According to r2SCAN, monolayer NbOCl₂ in the NbOI₂ structure (at +2% strain along the metal-oxygen chain axis with the other axis held, relaxed from a polar start) (remark: the same calculation in r2SCAN+rVV10 missed its lab check) has a polar displacement of the metals along the metal-oxygen chain axis of 0.194 Å.